- BiSb3Se6 (space group P2_1/m), Cl_Se center (site 4 of 6), 1 in 24: r²SCAN+D4 (remark: doubtful: it includes the strain energy of another functional's geometry) energy of substitution -0.31 eV
- delafossite CuLaO2, Nb_La center, 1 in 8: DFT-HSE06 (remark: doubtful: it includes the strain energy of another functional's geometry) energy of substitution 5.02 eV
- Ca3SiO (space group Imma), Ir_Ca center (10-fold site), 1 in 18: DFT-r2SCAN energy of substitution 4.11 eV
- Zr-Co-Ga compound Zr5Co2Ga (space group I4/mcm), Pb_Ga center, 1 in 4: DFT (LDA) (remark: doubtful: it includes the strain energy of another functional's geometry) energy of substitution 0.68 eV
- barium copper oxide (Ba2CuO3) (space group Immm), Zr_Ba center, 1 in 10: DFT-HSE06 energy of substitution -2.72 eV
- BaAuO2 (space group P63/mmc), N substituting for O, 1 in 16: TM energy of substitution 3.76 eV
- L10 RhV, Nb_Rh center, 1 in 16: vdW-DF-cx (remark: doubtful: it includes the strain energy of another functional's geometry) energy of substitution 1.21 eV
- scandium gallium aluminum nitride (Sc2Ga3AlN6) (space group C2/m), P_N center (next to 2 Al, 1 Ga and 3 Sc), 1 in 18: DFT-PBEsol (remark: doubtful: the cell isn't fully relaxed) energy of substitution 3.82 eV
- cobalt zirconium silicide (Co2ZrSi2) (space group I4/mmm), Zn_Zr center, 1 in 5: DFT-r2SCAN energy of substitution 3.97 eV
- KAgF6 (space group R-3m), Au substituting for Ag, 1 in 4: DFT-PBEsol energy of substitution -1.39 eV
- tetragonal zircon bismuth vanadium tetraoxide, Al_V center, 1 in 6: PET-OMAD-S (machine-learned potential) energy of substitution 3.31 eV
- In6P5As (space group Pmm2), Ru_In center (site 4 of 4), 1 in 12: DFT-HSE06 (remark: doubtful: it includes the strain energy of another functional's geometry) energy of substitution 1.75 eV
- Pt4Ti4GeSi3 (space group I-42m), As_Si center (site 2 of 2), 1 in 6: LDA+SOC energy of substitution 1.05 eV
- strontium gold phosphide (SrAuP) (space group P6_3/mmc), Ni_Au center, 1 in 8: DFT-HSE06 (remark: doubtful: it includes the strain energy of another functional's geometry) energy of substitution 0.02 eV
- PbZrO3 (space group Pbam), Hf substituting for Zr, 1 in 8: DFT-HSE06 (remark: doubtful: two programs disagree under PBEsol) energy of substitution -0.17 eV
- lithium lanthanum iron oxide (LiLa2FeO6) (space group R-3), vanadium-on-Fe substitution, 1 in 4: r²SCAN+rVV10 (remark: not the ground state) energy of substitution -4.12 eV
- Rb2TeO2F4 (space group I4/m), Cs substituting for Rb, 1 in 8: rev-vdW-DF2 (remark: doubtful: it includes the strain energy of another functional's geometry) energy of substitution -0.03 eV
- iron monoboride (FeB) (space group Cmcm), Sb_Fe center, 1 in 12: DFT-r2SCAN energy of substitution 6.43 eV
- Sc5O2 (space group P-1), Mo substituting for Sc (site 3 of 3), 1 in 20: DFT-r2SCAN energy of substitution 1.51 eV
- burnt lime (CaO), Sr_Ca center, 1 in 27: DFT-r2SCAN energy of substitution 0.77 eV
- YRuPdSi2 (space group I-4m2), Ga substituting for Si, 1 in 10: DFT-PBEsol energy of substitution 0.75 eV
- cubic trimagnesium dinitride, Fe_Mg center, 1 in 24: r²SCAN+rVV10 energy of substitution 2.16 eV
- NiAs-type aluminium arsenide (space group P6_3/mmc), Zr_Al center, 1 in 18: DFT-r2SCAN energy of substitution -1.60 eV
- Ba-Ca-La-Rh compound BaCaLa2Rh (space group P2/m), Cd_Ca center, 1 in 6: DFT-HSE06 energy of substitution -0.21 eV
- ordered Cd0.25Hg0.75Se (space group I-42m), Zn_Cd center, 1 in 4: PET-MAD-S 1.6 (machine-learned potential) energy of substitution -0.13 eV
- Mg-Sc-Ni compound MgScNi4 (space group F-43m), Co_Ni center, 1 in 16: PET-OMat-S (machine-learned potential) energy of substitution 0.43 eV
- Cs2SiH6 (space group Fm-3m), Al_Si center, 1 in 8: MACE-MPA-0 (machine-learned potential) energy of substitution 0.54 eV
- tin zinc sulfide (SnZnS2), Cu_Zn center in a sheet, 1 in 8: DFT-PBEsol energy of substitution 1.38 eV
- nickel tin arsenide (Ni2SnAs) (space group Pmmn), Ge_Sn center, 1 in 8: SevenNet-l3i5 (machine-learned potential) energy of substitution 0.19 eV
- LiNbO2 (space group P63/mmc), Ce substituting for Nb, 1 in 8: DFT-PBEsol energy of substitution 1.94 eV
- potassium barium bismuth oxide (KBa2BiO) (space group P2/m), Cl_O center, 1 in 6: DFT-HSE06 energy of substitution 1.37 eV
- Ba-Pt-Pd-Ga compound Ba2Pt3PdGa4 (space group C222), Sn_Ga center (site 3 of 3), 1 in 12: DFT-PBEsol energy of substitution 0.04 eV